Task: estimate the DFT-PBEsol result for BaMn₂Ge₂ (I4/mmm).
Answer: current-weighted carrier mean free path ℓ (300 K) 5.5 nm and abs((j_↑ − j_↓)/(j_↑ + j_↓)) 0.0 %

Task: estimate the r2SCAN+rVV10 result for SnGeTe₃ (P3̄1m).
Answer: mean Sn on-site force constant 67 N/m, mean Ge on-site force constant 172 N/m and mean Te on-site force constant 80 N/m

Q: What does r2SCAN+U give for Ba₃MnTi₂O₉ (P6₃mc) (at 300 K)?
A: The lattice thermal conductivity κ_L of an individual 100 nm crystallite along the a axis is 3.3 W/(m·K), the κ_L along b in a single 100 nm grain is 3.3 W/(m·K) and the grain-interior phonon thermal conductivity parallel to c at 100 nm grain size is 3.1 W/(m·K).

Task: estimate the r2SCAN and HSE06 result for Eu2(CN2)Cl2 (C2/m).
Answer: static dielectric constant ε_0 7.5

Q: What does r2SCAN+U and HSE06 give for MgSc₂VO₆ (P1) (remark: signs depend on the cell's orientation)?
A: The piezoelectric charge coefficient d21 is 1.4 pC/N, the piezoelectric charge coefficient d22 is -1.4 pC/N, the piezoelectric charge coefficient d23 is 0.3 pC/N, the piezoelectric charge coefficient d24 is 3.2 pC/N, the piezoelectric charge coefficient d25 is -1.1 pC/N and the piezoelectric charge coefficient d26 is -2.5 pC/N.

Q: What does DFT-r2SCAN give for NaBrO₃ (P2₁3)?
A: The Fröhlich polaron constant α of conduction electrons is 7.84, the hole Fröhlich coupling constant is 12.7 and the mean longitudinal optical phonon energy is 38 meV.

Q: What does DFT-r2SCAN give for Ca₂MnN₃ (C2/c)?
A: The mean Ca on-site force constant is 110 N/m, the mean Mn on-site force constant is 535 N/m and the mean N on-site force constant is 217 N/m.

Task: estimate the DFT-r2SCAN result for SrCa₃F₈ (Pm3̄m) (at 300 K).
Answer: phonon frequency below which 50% of the heat is carried 87 cm⁻¹ and phonon frequency below which 90% of the heat is carried 248 cm⁻¹